* H_i in a-In-Sn-Zn-O (In:Sn:Zn = 3:1:2), mean over sites: HISS + transition-state theory with r2SCAN prefactors (remark: a learned potential made the glass; not checked against measurements; in r2SCAN it would probably ionise first at some sites; a larger cell would probably lower r2SCAN's barrier at some sites) common logarithm of the jump frequency in s⁻¹ for the lowest-barrier H migration step among metal cations, charge state -1, at 100 °C 1.2, common logarithm of the jump frequency in s⁻¹ for the lowest-barrier H migration step among metal cations, charge state -1, at 250 °C 4.6
* substitutional chlorine impurity (Cl_O) in amorphous InGaZnO4 prepared by melt quenching at 270 K/ps, mean over sites: HSE06 + transition-state theory with r2SCAN prefactors (remark: a learned potential made the glass; not checked against measurements; a lower hop is often missed; one hop doesn't show how mobile it is) log10 of the Cl hopping rate in s⁻¹ over the lowest barrier, charge state +1, at 100 °C -11.2, log10 of the Cl hopping rate in s⁻¹ over the lowest barrier, charge state +1, at 250 °C -4.2, log10 of the Cl hopping rate in s⁻¹ over the lowest barrier, charge state +1, at 400 °C -0.3